Computed values

Compound, Symmetry, System, Functional, Result
Be2Al, P63/mmc, -, r²SCAN, calculated E_gap 0.00 eV
RbAuO, "I4/mmm, No. 139", -, GGA-PBE, mass density 6.51 g/cm3; energy relative to the most stable decomposition products -76 meV per atom; cohesion energy 3.16 eV per atom
CoNiPt₆, "Fm-3m, No. 225", -, r²SCAN, magnetization M 0.61 μ_B/atom
Mn₂PtO₆, "P4₂/mnm, No. 136", -, r²SCAN, mass density 7.61 g/cm3; energy relative to the most stable decomposition products 5 meV per atom; cohesion energy 4.78 eV per atom
LaRh₂Ga₂, "P4/nmm, No. 129", -, r²SCAN+rVV10, formation energy from the elements -0.88 eV per atom
skutterudite cobalt triarsenide, -, -, GGA-PBE, formation energy from the elements -0.30 eV per atom
NaAlSiS₄, "I-4, No. 82", -, GGA-PBE, magnetization M 0.00 μ_B/atom
chalcopyrite copper aluminum sulfide, "I-42d, No. 122", -, an optimally tuned hybrid (PBE-based), optimally tuned short-range exact-exchange fraction 25.7 %; second central moment of the Wannier function used in the tuning procedure 3.43 Å²
RbMoO(PO₄)Cl, "P4/nmm, No. 129", -, r²SCAN, V/N 17.6 Å³/atom
iron(III) arsenate (FeAsO₄), "P-42₁m, No. 113", -, r²SCAN+U, G 118 GPa; Young's modulus E 299 GPa
Rb₂TeSe₄, "C2/m, No. 12", -, r²SCAN+rVV10, formation energy from the elements -0.75 eV per atom
PdPt2Cl6, C2/m, -, HSE, calculated E_gap 1.86 eV
ordered Ba₀.₅Sr₀.₅Ir₂Ge₂, "P4/mmm, No. 123", no spin, r²SCAN, mass density 10.58 g/cm3; cohesion energy 5.49 eV per atom; D(E_F) 0.23 per eV per atom
CoPtBe₂, "Fm-3m, No. 225", -, r²SCAN, V/N 9.9 Å³/atom
anhydrous magnesium oxalate (MgC₂O₄), "P2₁/c, No. 14", -, GGA-PBE, V/N 10.8 Å³/atom
Rb2CuBeBr6, P21/m, -, r²SCAN+rVV10, magnetization M 0.00 μ_B/atom